Calculated properties

Ti3Ta2NbC6 (P-3m1) by PET-OMAD-S (machine-learned potential) -> bulk elastic modulus 257 GPa
Rh3P2 (P-4m2) by PBEsol -> ρλ figure of merit for c-axis transport 13.55 10⁻¹⁶ Ω m²
RhIn (P63/mmc), keeping the PdIn lattice by PBEsol -> average DOS within approximately ±0.2 eV of the Fermi level 0.998 states/eV per atom, directionally averaged bare plasma frequency 3.408 eV, Drude ħω_p (ab-plane component) 3.549 eV, bare c-axis plasma frequency ωp,c 3.107 eV, ρ0λ averaged over transport directions 17.46 10⁻¹⁶ Ω m², in-plane ρλ product 17.80 10⁻¹⁶ Ω m²
SrLaAgSe3 (Cmcm) by r²SCAN -> ΔHf -1.80 eV/atom